| formula | system | method | remark | removal energy (at the easiest site found, with any ligands taken from the surface) [eV] |
|---|---|---|---|---|
| OH-bearing a-Al2O3 + 0.9 HCl(ads)/nm² in a rearranged geometry | removal of one surface atom as H2O(g), periodic surface cell, 1.11 nm² in area | HSE06//r²SCAN+rVV10 | not checked against measurements; a rebuilt layer, which a real surface needn't reach; an upper bound; one patch of a glass that a learned potential made | 0.94 |
| O/Pd(111) with 7.6 O atoms nm⁻² adsorbed on the originally clean surface | removal of one surface atom as PdO(g), periodic surface cell, 0.79 nm² in area | r²SCAN+rVV10 | not checked against measurements; a rebuilt layer, which a real surface needn't reach; an upper bound; its electronic state is in doubt; r2SCAN+rVV10's magnetism here may be an artefact | 5.34 |
| initially unpassivated, dimerized germanium (100) in the buckled p(2×2) structure, after adsorbing 7.8 iodine atoms per nm² | removal of one surface atom as GeI4(g), periodic surface cell, 1.28 nm² in area | rev-vdW-DF2//r²SCAN+rVV10 | not checked against measurements; a rebuilt layer, which a real surface needn't reach; an upper bound | 1.75 |
| fluorinated bixbyite Y2O3(111) slab with 3.1 F_bridge per nm² plus 1.0 adsorbed HF per nm² | removal of one surface atom as H2O(g), periodic surface cell, 1.94 nm² in area | HSE06//r²SCAN+rVV10 | not checked against measurements; an upper bound | 4.04 |
| F/Si(111), coverage 7.8 F nm⁻², adsorbed on the clean 2×2 adatom/rest-atom reconstruction | removal of one surface atom as SiF2(g), periodic surface cell, 1.53 nm² in area | r²SCAN+rVV10 | not checked against measurements; a rebuilt layer, which a real surface needn't reach; an upper bound | 2.38 |
| rearranged form of bare C54-TiSi2(001), after adsorbing 23.0 O per nm² | removal of one surface atom as TiO2(g), 1.57 nm² cell | RPBE//r²SCAN+rVV10 | not checked against measurements; a rebuilt layer, which a real surface needn't reach; an upper bound | 7.58 |
| HF/anatase-TiO2(001) (coverage 3.1 nm⁻², clean starting surface) | removal of one surface atom as H2O(g), periodic surface cell, 1.28 nm² in area | RPBE//r²SCAN+rVV10 | not checked against measurements; a rebuilt layer, which a real surface needn't reach; an upper bound; the starting surface has a lower form | 0.10 |
| initially bare 4H-SiC(11-20), after adsorbing 0.9 S per nm² | removal of one surface atom as SiS(g), 1.07 nm² cell | RPBE//r²SCAN+rVV10 | not checked against measurements; an upper bound | 3.82 |
| S/Ag(111) with 10.4 S atoms nm⁻² adsorbed on the originally clean surface | removal of one surface atom as Ag(g), periodic surface cell, 0.86 nm² in area | RPBE//r²SCAN+rVV10 | not checked against measurements; a rebuilt layer, which a real surface needn't reach; an upper bound | 2.14 |
| AlN(10-10), with one OH on each top Al and one H on each top N, after adsorbing 8.6 HF per nm² | removal of one surface atom as AlF3(g), 0.93 nm² cell | r²SCAN+rVV10 | not checked against measurements; a rebuilt layer, which a real surface needn't reach; an upper bound; the starting surface has a lower form | 4.26 |
| W(110) with 14.2 F atoms per nm² coadsorbed with a pre-existing (2×1) half monolayer of O in three-fold hollow sites | removal of one surface atom as WOF4(g), periodic surface cell, 1.13 nm² in area | rev-vdW-DF2//r²SCAN+rVV10 | not checked against measurements; a rebuilt layer, which a real surface needn't reach; an upper bound | 1.39 |
| F/Au(100) with 17.8 F atoms nm⁻² adsorbed on the originally clean surface | removal of one surface atom as AuF3(g), periodic surface cell, 1.34 nm² in area | rev-vdW-DF2//r²SCAN+rVV10 | not checked against measurements; a rebuilt layer, which a real surface needn't reach; an upper bound | 2.09 |
| HF-loaded (6.1 per nm²) GaN(10-10) with one OH bound to each top Ga and one H bound to each top N | removal of one surface atom as GaF3(g), periodic surface cell, 0.99 nm² in area | r²SCAN+rVV10 | not checked against measurements; a rebuilt layer, which a real surface needn't reach; an upper bound | 6.41 |
| initially clean amorphous HfO2 after adsorption of 5.0 HBr/nm² | removal of one surface atom as H2O(g), periodic surface cell, 1.20 nm² in area | RPBE//r²SCAN+rVV10 | not checked against measurements; a rebuilt layer, which a real surface needn't reach; an upper bound; one patch of a glass that a learned potential made | 0.77 |
| F/Cu(100) with 11.8 F atoms nm⁻² adsorbed on the originally clean surface | removal of one surface atom as CuF2(g), periodic surface cell, 1.01 nm² in area | rev-vdW-DF2//r²SCAN+rVV10 | not checked against measurements; a rebuilt layer, which a real surface needn't reach; an upper bound | 2.42 |
| initially bare GaAs(110), after adsorbing 2.2 O per nm² | removal of one surface atom as Ga(g), 1.35 nm² cell | r²SCAN+rVV10 | not checked against measurements; a rebuilt layer, which a real surface needn't reach; an upper bound | 6.54 |